First-principles data

| crystal | system | theory | remark | ¹⁷O NMR quadrupolar coupling parameter C_Q [MHz] |
|---|---|---|---|---|
| amorphous InGaZnO4 of low density (5.24 g/cm³) | O atom (bonded to 1 In, 1 Ga and 1 Zn; 3.19 Å from the defect) at an O vacancy holding one H (charge -1; as H on metal; the missing O was bonded to 1 Ga and 2 Zn; nearest metals Zn at 1.3 Å, Zn at 1.6 Å, Ga at 1.7 Å, In at 3.1 Å and Zn at 3.5 Å) | HSE06 on r²SCAN geometries | such values missed their lab check; a learned potential made the glass; metals trap two of the electrons, and in HSE06 such forms are almost never as stable as charge +1 | 5.06 |